Simulation summary

Q: What does rVV10 give for neutral Li in an interstitial position (Li(i)) in O8 Rb1 [P4/mmm] (36-atom cell)?
A: The near-Fermi-level density of states (DOS, window half-width ≈ 0.4 eV) is 0.512 states/eV per atom.

Task: estimate the DFT-r2SCAN result for the neutral Ge self-interstitial (Ge(i)) in Bi1 C1 Ge1 Sc4 [P21/m] (28-atom cell).
Answer: near-Fermi-level density of states (DOS, window half-width ≈ 0.4 eV) 0.455 states/eV per atom

Q: What does SG4 give for a Cu dopant on a Rh site (Cu(Rh)) in Rh3 Ti1 [Pm-3m] (4.17% Cu)?
A: The near-Fermi-level density of states (DOS, window half-width ≈ 0.4 eV) is 0.867 states/eV per atom.

Q: What does DFT-r2SCAN give for Fe substituting for Mn in BaMnRhP2 [I-4m2] (1 in 5)?
A: The near-Fermi-level density of states (DOS, window half-width ≈ 0.4 eV) is 0.490 states/eV per atom.

Task: estimate the BEEF-vdW result for a Rh dopant on a Mo site (Rh(Mo)) in γ-MoC (1 in 18).
Answer: near-Fermi-level density of states (DOS, window half-width ≈ 0.4 eV) 0.258 states/eV per atom

Q: What does DFT (LDA) give for Al10 Au2 Mn1 [C2/m] (far pair)?
A: The near-Fermi-level density of states (DOS, window half-width ≈ 0.4 eV) is 0.511 states/eV per atom, the spin polarisation of the electronic states near the Fermi level is -7.03 %, the total spin moment per cell is 0.535 μ_B and the largest single-site spin moment (m_max) is 0.505 μ_B.

Q: What does DFT-PBEsol give for a Cl dopant on a S site (Cl(S)) in S2 Sc4 Zn1 [P21/m] (1 in 8)?
A: The near-Fermi-level density of states (DOS, window half-width ≈ 0.4 eV) is 0.677 states/eV per atom.

Q: What does optPBE-vdW give for Nb1 P1 Sc1 [Pnma]?
A: The near-Fermi-level density of states (DOS, window half-width ≈ 0.4 eV) is 0.501 states/eV per atom.

Task: estimate the DFT-HSE06 result for a Bi dopant on a Ta site (Bi(Ta)) in Mo1 Nb1 Se8 Ta2 [P-6m2] (16.7% Bi).
Answer: near-Fermi-level density of states (DOS, window half-width ≈ 0.4 eV) 0.383 states/eV per atom

Q: What does DFT-r2SCAN give for Zr substituting for Dy in DyRh2Si2 [I4/mmm] (1 in 5)?
A: The near-Fermi-level density of states (DOS, window half-width ≈ 0.4 eV) is 0.545 states/eV per atom, the spin polarisation of the electronic states near the Fermi level is -30.17 %, the total spin moment per cell is 19.44 μ_B and the largest single-site spin moment (m_max) is 4.701 μ_B.

Q: What does DFT-HSE06 give for a neutral Au-on-In antisite in Au4In [C2/m] (30-atom cell)?
A: The near-Fermi-level density of states (DOS, window half-width ≈ 0.4 eV) is 0.258 states/eV per atom.

Q: What does MS1 give for a neutral Si antisite on the Ge site (Si(Ge)) in Ca1 Ge1 Ir2 Si1 [I4mm] (25-atom cell)?
A: The near-Fermi-level density of states (DOS, window half-width ≈ 0.4 eV) is 0.289 states/eV per atom.

Task: estimate the DFT-r2SCAN result for Au4 Ti3 [I4/mmm].
Answer: near-Fermi-level density of states (DOS, window half-width ≈ 0.4 eV) 0.549 states/eV per atom, spin polarisation of the electronic states near the Fermi level 14.43 % and largest single-site spin moment (m_max) 0.555 μ_B

Task: estimate the r²SCAN+rVV10 result for a neutral C vacancy in YMnC2 [P63/mmc] (32-atom cell).
Answer: near-Fermi-level density of states (DOS, window half-width ≈ 0.4 eV) 0.333 states/eV per atom, spin polarisation of the electronic states near the Fermi level 2.63 % and largest single-site spin moment (m_max) 3.049 μ_B

Q: What does DFT-PBEsol give for La2 P2 Pd1 Pt1 [P-6m2]?
A: The near-Fermi-level density of states (DOS, window half-width ≈ 0.4 eV) is 0.396 states/eV per atom.

Task: estimate the DFT-HSE06 result for a neutral W antisite on the Se site (W(Se)) (site 3 of 6) in a sheet of Pd1 Se6 W1 Zr1 (27-atom cell).
Answer: near-Fermi-level density of states (DOS, window half-width ≈ 0.4 eV) 0.164 states/eV per atom

Q: What does r²SCAN+rVV10 give for Cu2 Nb1 Si4 Zr1 [P4mm]?
A: The near-Fermi-level density of states (DOS, window half-width ≈ 0.4 eV) is 0.202 states/eV per atom.

Q: What does EV93 give for an Ag dopant on a Mg site (Ag(Mg)) (next to 8 Mg and 6 Zn) in Mg4 Zn3 [R-3] (1 in 16)?
A: The near-Fermi-level density of states (DOS, window half-width ≈ 0.4 eV) is 0.292 states/eV per atom.

Task: estimate the SG4 result for a neutral In antisite on the P site (In(P)) (next to 3 B) in B4 In1 P5 [Cm] (30-atom cell).
Answer: near-Fermi-level density of states (DOS, window half-width ≈ 0.4 eV) 0.125 states/eV per atom

Q: What does LAK give for an Ir dopant on a Hf site (Ir(Hf)) in Co2 Hf1 Si2 [I4/mmm] (20% Ir)?
A: The near-Fermi-level density of states (DOS, window half-width ≈ 0.4 eV) is 0.463 states/eV per atom.

Task: estimate the DFT-PBEsol result for an As dopant on a Co site (As(Co)) in Heusler TaCo2Al (1 in 16).
Answer: near-Fermi-level density of states (DOS, window half-width ≈ 0.4 eV) 0.648 states/eV per atom, spin polarisation of the electronic states near the Fermi level -20.97 %, total spin moment per cell 13.61 μ_B and largest single-site spin moment (m_max) 1.001 μ_B

Q: What does DFT-r2SCAN give for V substituting for Mn in MoMnInC [P-3m1] (1 in 8)?
A: The near-Fermi-level density of states (DOS, window half-width ≈ 0.4 eV) is 0.432 states/eV per atom, the spin polarisation of the electronic states near the Fermi level is -8.37 %, the total spin moment per cell is 20.69 μ_B and the largest single-site spin moment (m_max) is 2.996 μ_B.

Q: What does DFT-PBEsol give for a neutral W antisite on the Al site (W(Al)) in Al1 Mo3 N6 W2 [P3m1] (48-atom cell)?
A: The near-Fermi-level density of states (DOS, window half-width ≈ 0.4 eV) is 0.543 states/eV per atom.

Task: estimate the DFT-PBEsol result for Hf substituting for Ti in TiTa4NbC6 [Pmm2] (1 in 4).
Answer: near-Fermi-level density of states (DOS, window half-width ≈ 0.4 eV) 0.316 states/eV per atom

Q: What does HSE06+D3(BJ) give for a Sb dopant on a Se site (Sb(Se)) (site 2 of 3) in S2 Se6 Ta1 W3 [P-6m2] (4.17% Sb)?
A: The near-Fermi-level density of states (DOS, window half-width ≈ 0.4 eV) is 0.236 states/eV per atom.

Task: estimate the DFT-HSE06 result for a Se dopant on a Te site (Se(Te)) in As1 Sn3 Te2 [P-1] (1 in 12).
Answer: near-Fermi-level density of states (DOS, window half-width ≈ 0.4 eV) 0.366 states/eV per atom

Task: estimate the DFT-PBEsol result for an Al dopant on a Si site (Al(Si)) in Nb4 Si1 Zn1 [P4/mcc] (1 in 4).
Answer: near-Fermi-level density of states (DOS, window half-width ≈ 0.4 eV) 0.721 states/eV per atom

Task: estimate the DFT-PBEsol result for a neutral missing O atom (V(O)) in O12 Sr3 Ta4 [Im-3] (38-atom cell).
Answer: near-Fermi-level density of states (DOS, window half-width ≈ 0.4 eV) 0.201 states/eV per atom

Q: What does DFT-r2SCAN give for an Au dopant on a Ru site (Au(Ru)) in Ni2 Ru1 W1 [I-4m2] (1 in 8)?
A: The near-Fermi-level density of states (DOS, window half-width ≈ 0.4 eV) is 0.848 states/eV per atom.

Task: estimate the HISS result for TaSn3S4Se4 [P2/m].
Answer: near-Fermi-level density of states (DOS, window half-width ≈ 0.4 eV) 0.135 states/eV per atom

Q: What does BEEF-vdW give for a Rh dopant on a Zr site (Rh(Zr)) in rock-salt ZrN (1 in 16)?
A: The near-Fermi-level density of states (DOS, window half-width ≈ 0.4 eV) is 0.322 states/eV per atom.

Task: estimate the r²SCAN+SOC result for a F dopant on a N site (F(N)) (next to 3 Mo and 2 Zr) in Mo1 N2 Zr1 [P-6m2] (1 in 16).
Answer: near-Fermi-level density of states (DOS, window half-width ≈ 0.4 eV) 0.405 states/eV per atom